GGA-PBE predicts that LaNbO<sub>8</sub>TaY (P2, #3) ((001) biaxial strain, ε = +1.5%) has a volume of 13.5 Å3/atom.

PBE+D3 gives Ga7AlP8 (P-4m2) a computed smallest valence-to-conduction band gap at the same k-point of 1.589 eV.

PET-OMAD-S (machine-learned potential) predicts that Ge<sub>2</sub>STe (Cm, #8) (uniaxially strained by -1.5% along [010]) has a volume of 23.0 Å3/atom.

GGA-PBEsol gives GeSb<sub>3</sub>ScTe<sub>7</sub> (P3m1, #156) (remark: doubtful: it includes the strain energy of another functional's geometry) an E<sub>f</sub> of -0.35 eV atom⁻¹.

GGA-PBE predicts that Hf3Si3N8 (R3) has a volume of 11.8 Å3/atom.

GGA-PBE predicts that B2 PdMn (Pm-3m) (-1.5% biaxial strain in the (110) plane) has a computed electronic band gap of 0.00 eV. Experimentally, unstrained PdMn (P4/mmm) has a band gap of 0 eV (metallic, no gap).

rSCAN gives Cd<sub>2</sub>SSe (R3m, #160) an effective mass of electrons of 0.12 m_e.

revPBE gives As<sub>5</sub>Ga<sub>6</sub>P (Cm, #8) ((001) biaxial strain, ε = -0.75%) a computed electronic band gap of 0.52 eV.

r2SCAN+D3(BJ) predicts that PtSe<sub>4</sub>Ta (P2/m, #10) has a volume of 22.7 Å3/atom.

GGA-PBE predicts that Ge<sub>2</sub>O<sub>12</sub>SiZr<sub>3</sub> (P2, #3) (remark: doubtful) has a harmonic mean of the directional hole effective masses of 3.258 m_e.

r²SCAN predicts that cubic rhenium(VI) oxide has a Fermi-surface average of v<sub>F</sub> of 8.710 10⁵ m/s.

PET-MAD-S 1.6 (machine-learned potential) gives PtS<sub>2</sub>Te<sub>2</sub>W (Cm, #8) a volume of 23.2 Å3/atom.